monoclinic TiNb₄ [#12], -0.8% uniaxial strain parallel to [100] by LDA -> density of states within about 0.2 eV of the Fermi energy 1.521 states/eV per atom
triclinic C₆H₂B₂Cl₂S₄ [#2], P = 2 GPa by HSE06+D3 (remark: doubtful) -> reciprocal of the direction-averaged inverse hole effective mass 0.845 m_0